{"compound": "Pd4Cu7Ag", "space_group": "P-1", "method": "r2SCAN", "plasma frequency [eV]": 6.21, "root-mean-square Fermi velocity [×10⁵ m/s]": 7.96, "ρλ [×10⁻¹⁶ Ω m²]": 10.5, "minimum unscreened plasma frequency [eV]": 5.95, "maximum plasma frequency [eV]": 6.64, "ρ × λ (best axis) [×10⁻¹⁶ Ω m²]": 9.42}
{"compound": "RaMnN2", "space_group": "Cmce", "method": "r2SCAN", "largest sphere-integrated spin magnetic moment [Bohr magnetons]": 1.98, "energy of the most stable non-altermagnetic spin configuration with respect to the most stable altermagnetic one [meV per magnetic atom]": -181}
{"compound": "C14H12CoF2O6", "space_group": "P21/c", "method": "r²SCAN+rVV10", "per-atom electron population of the occupied Co(3d) states": 7.2, "Co 3d-band center vs. VBM (occupied states) [eV]": -1.86, "per-atom electron population of the occupied H(1s) states": 0.6, "H 1s-band center vs. VBM (occupied states) [eV]": -7.25, "per-atom electron population of the occupied C(2p) states": 2.6, "C 2p-band center vs. VBM (occupied states) [eV]": -5.80}
{"compound": "Sc5TaRu6", "space_group": "Cmmm", "method": "r2SCAN", "interband imaginary permittivity ε″ at 3 eV": 16, "interband imaginary permittivity ε″ at 5 eV": 13}